Simulation summary

1. RuCo2Mn3As3 (Amm2): r²SCAN partial DOS of Mn 3d states at E_F per eV and Mn atom 0.38, partial DOS of Co 3d states at E_F per eV and Co atom 0.66, partial DOS of Ru 4d states at E_F per eV and Ru atom 0.70, partial DOS of As 4s states at E_F per eV and As atom 0.038, partial DOS of As 4p states at E_F per eV and As atom 0.23
2. Pd2CaGe (Cmcm): r²SCAN partial DOS of Ca 3d states at E_F per eV and Ca atom 0.32, partial DOS of Pd 4d states at E_F per eV and Pd atom 0.19, partial DOS of Ge 4s states at E_F per eV and Ge atom 0.061, partial DOS of Ge 4p states at E_F per eV and Ge atom 0.45
3. V3Ni4Pt (I4/mmm): r²SCAN partial DOS of V 3d states at E_F per eV and V atom 1.21, partial DOS of Ni 3d states at E_F per eV and Ni atom 0.67, partial DOS of Pt 5d states at E_F per eV and Pt atom 0.43
4. ZnAu6PtBa2 (C2/m): r²SCAN partial DOS of Ba 5d states at E_F per eV and Ba atom 0.48, partial DOS of Pt 5d states at E_F per eV and Pt atom 0.36, partial DOS of Au 5d states at E_F per eV and Au atom 0.087, partial DOS of Zn 3d states at E_F per eV and Zn atom 0.010
5. CuAu8Ge2 (C2/m): r²SCAN partial DOS of Cu 3d states at E_F per eV and Cu atom 0.11, partial DOS of Au 5d states at E_F per eV and Au atom 0.096, partial DOS of Ge 4s states at E_F per eV and Ge atom 0.10, partial DOS of Ge 4p states at E_F per eV and Ge atom 0.48
6. Al8Ag3La3 (Immm): r²SCAN partial DOS of La 5d states at E_F per eV and La atom 0.49, partial DOS of La 4f states at E_F per eV and La atom 0.048, partial DOS of Ag 4d states at E_F per eV and Ag atom 0.038, partial DOS of Al 3p states at E_F per eV and Al atom 0.14
7. Zn2Ir7Sr3 (R-3m): r²SCAN partial DOS of Sr 4d states at E_F per eV and Sr atom 0.095, partial DOS of Ir 5d states at E_F per eV and Ir atom 0.99, partial DOS of Zn 3d states at E_F per eV and Zn atom 0.020
8. Rh6YAs4 (P-6m2): r²SCAN partial DOS of Y 4d states at E_F per eV and Y atom 0.39, partial DOS of Rh 4d states at E_F per eV and Rh atom 0.61, partial DOS of As 4s states at E_F per eV and As atom 0.024, partial DOS of As 4p states at E_F per eV and As atom 0.25
9. PdRh2CoLa6 (R3): r²SCAN partial DOS of La 5d states at E_F per eV and La atom 0.79, partial DOS of La 4f states at E_F per eV and La atom 0.086, partial DOS of Co 3d states at E_F per eV and Co atom 0.37, partial DOS of Rh 4d states at E_F per eV and Rh atom 0.18, partial DOS of Pd 4d states at E_F per eV and Pd atom 0.10
10. NbMn2Se6 (C2/m): r²SCAN+rVV10 partial DOS of Mn 3d states at E_F per eV and Mn atom 0.30, partial DOS of Nb 4d states at E_F per eV and Nb atom 0.74, partial DOS of Se 4p states at E_F per eV and Se atom 0.26
11. Ga5Pd2Mg4 (P2/m): r²SCAN partial DOS of Pd 4d states at E_F per eV and Pd atom 0.15, partial DOS of Ga 4s states at E_F per eV and Ga atom 0.088, partial DOS of Ga 4p states at E_F per eV and Ga atom 0.41
12. BiSn2In8 (C2/m): r²SCAN partial DOS of In 5s states at E_F per eV and In atom 0.12, partial DOS of In 5p states at E_F per eV and In atom 0.31, partial DOS of Sn 5s states at E_F per eV and Sn atom 0.082, partial DOS of Sn 5p states at E_F per eV and Sn atom 0.41, partial DOS of Bi 6s states at E_F per eV and Bi atom 0.042, partial DOS of Bi 6p states at E_F per eV and Bi atom 0.52
13. InCu2Pd5La2 (P4/mbm): r²SCAN partial DOS of La 5d states at E_F per eV and La atom 0.46, partial DOS of La 4f states at E_F per eV and La atom 0.044, partial DOS of Pd 4d states at E_F per eV and Pd atom 0.15, partial DOS of Cu 3d states at E_F per eV and Cu atom 0.059, partial DOS of In 5s states at E_F per eV and In atom 0.060, partial DOS of In 5p states at E_F per eV and In atom 0.58
14. V2SrAs2 (I4/mmm): r²SCAN partial DOS of Sr 4d states at E_F per eV and Sr atom 0.12, partial DOS of V 3d states at E_F per eV and V atom 0.78, partial DOS of As 4s states at E_F per eV and As atom 0.021, partial DOS of As 4p states at E_F per eV and As atom 0.14
15. GaAg3La2 (Pmm2): r²SCAN partial DOS of La 5d states at E_F per eV and La atom 1.01, partial DOS of La 4f states at E_F per eV and La atom 0.12, partial DOS of Ag 4d states at E_F per eV and Ag atom 0.046, partial DOS of Ga 4s states at E_F per eV and Ga atom 0.047, partial DOS of Ga 4p states at E_F per eV and Ga atom 0.61
16. Au4BiSb (F-43m): r²SCAN partial DOS of Au 5d states at E_F per eV and Au atom 0.042, partial DOS of Bi 6s states at E_F per eV and Bi atom 0.018, partial DOS of Bi 6p states at E_F per eV and Bi atom 0.40, partial DOS of Sb 5s states at E_F per eV and Sb atom 0.031, partial DOS of Sb 5p states at E_F per eV and Sb atom 0.43
17. Co3FeLaB (P6/mmm): r²SCAN partial DOS of La 5d states at E_F per eV and La atom 0.26, partial DOS of La 4f states at E_F per eV and La atom 0.089, partial DOS of Fe 3d states at E_F per eV and Fe atom 0.37, partial DOS of Co 3d states at E_F per eV and Co atom 1.03, partial DOS of B 2p states at E_F per eV and B atom 0.20
18. ZnCu2Sc (Fm-3m): r²SCAN partial DOS of Sc 3d states at E_F per eV and Sc atom 1.25, partial DOS of Cu 3d states at E_F per eV and Cu atom 0.13, partial DOS of Zn 3d states at E_F per eV and Zn atom 0.011
19. InPd5Sc3 (P63/mcm): r²SCAN partial DOS of Sc 3d states at E_F per eV and Sc atom 0.61, partial DOS of Pd 4d states at E_F per eV and Pd atom 0.13, partial DOS of In 5s states at E_F per eV and In atom 0.061, partial DOS of In 5p states at E_F per eV and In atom 0.39
20. AlFeTa4 (P4/mcc): r²SCAN partial DOS of Ta 5d states at E_F per eV and Ta atom 0.66, partial DOS of Fe 3d states at E_F per eV and Fe atom 0.68, partial DOS of Al 3p states at E_F per eV and Al atom 0.17
21. HfScAs2 (R-3m): r²SCAN partial DOS of Sc 3d states at E_F per eV and Sc atom 0.49, partial DOS of Hf 5d states at E_F per eV and Hf atom 0.77, partial DOS of As 4s states at E_F per eV and As atom 0.007, partial DOS of As 4p states at E_F per eV and As atom 0.10
22. NiCoMg (Imma): r²SCAN partial DOS of Co 3d states at E_F per eV and Co atom 0.70, partial DOS of Ni 3d states at E_F per eV and Ni atom 0.43
23. Mo4V (C2/m): r²SCAN partial DOS of V 3d states at E_F per eV and V atom 0.60, partial DOS of Mo 4d states at E_F per eV and Mo atom 0.37
24. AgPtSc2 (P4/mmm): r²SCAN partial DOS of Sc 3d states at E_F per eV and Sc atom 0.75, partial DOS of Pt 5d states at E_F per eV and Pt atom 0.21, partial DOS of Ag 4d states at E_F per eV and Ag atom 0.084
25. PuInNa2Te4 (P2/m): r²SCAN+rVV10 partial DOS of In 5s states at E_F per eV and In atom 0.17, partial DOS of In 5p states at E_F per eV and In atom 0.008, partial DOS of Pu 6d states at E_F per eV and Pu atom 0.083, partial DOS of Pu 5f states at E_F per eV and Pu atom 0.19, partial DOS of Te 5s states at E_F per eV and Te atom 0.003, partial DOS of Te 5p states at E_F per eV and Te atom 0.12
26. Sr2Al2Br (R-3m): r²SCAN+rVV10 partial DOS of Sr 4d states at E_F per eV and Sr atom 0.50, partial DOS of Al 3p states at E_F per eV and Al atom 0.25, partial DOS of Br 4p states at E_F per eV and Br atom 0.023
27. Y11Pr4S22 (C2/m): r²SCAN partial DOS of Pr 5d states at E_F per eV and Pr atom 0.27, partial DOS of Y 4d states at E_F per eV and Y atom 0.093, partial DOS of S 3p states at E_F per eV and S atom 0.013
28. ZnPt2Nb (P4/mmm): r²SCAN partial DOS of Nb 4d states at E_F per eV and Nb atom 0.71, partial DOS of Pt 5d states at E_F per eV and Pt atom 0.20, partial DOS of Zn 3d states at E_F per eV and Zn atom 0.006
29. PtTiSc2N (P4/mmm): r²SCAN partial DOS of Sc 3d states at E_F per eV and Sc atom 0.44, partial DOS of Ti 3d states at E_F per eV and Ti atom 0.88, partial DOS of Pt 5d states at E_F per eV and Pt atom 0.23, partial DOS of N 2p states at E_F per eV and N atom 0.042
30. Ta6MnAl (Pm-3): r²SCAN partial DOS of Ta 5d states at E_F per eV and Ta atom 0.73, partial DOS of Mn 3d states at E_F per eV and Mn atom 0.39, partial DOS of Al 3p states at E_F per eV and Al atom 0.14
31. Ir7Sc4Ge6 (Im-3m): r²SCAN partial DOS of Sc 3d states at E_F per eV and Sc atom 0.44, partial DOS of Ir 5d states at E_F per eV and Ir atom 0.48, partial DOS of Ge 4s states at E_F per eV and Ge atom 0.009, partial DOS of Ge 4p states at E_F per eV and Ge atom 0.12
32. Y2InGa3 (Fmmm): r²SCAN partial DOS of Y 4d states at E_F per eV and Y atom 0.76, partial DOS of In 5s states at E_F per eV and In atom 0.014, partial DOS of In 5p states at E_F per eV and In atom 0.18, partial DOS of Ga 4s states at E_F per eV and Ga atom 0.014, partial DOS of Ga 4p states at E_F per eV and Ga atom 0.18